With r2SCAN+D3(BJ), we obtain for Sb_Rh in F6 Mg1 Rh1 (R3̄) (on 1 of 4 sublattice sites) a substitution energy of -4.73 eV.

With HSE, we obtain for Pb_In (14-fold site) in Cu2 In2 Pd2 Ti1 Zr1 (P4̄m2) (on 1 of 8 sublattice sites) (remark: doubtful: it includes the strain energy of another functional's geometry) a substitution energy of 0.55 eV.

With rVV10, we obtain for P_S (site 4 of 4) in S4 Sn3 Te4 V1 (P3m1) (on 1 of 12 sublattice sites) (remark: doubtful: the cells may differ in a second way, such as a distortion that only some of them made, so their differences needn't come from the stated change) a substitution energy of 1.58 eV.

Calculations on P_N in C1 Hf2 N1 (I4₁/amd) (on 1 of 8 sublattice sites) with MACE-MPA-0 (machine-learned potential) yield a substitution energy of 3.17 eV.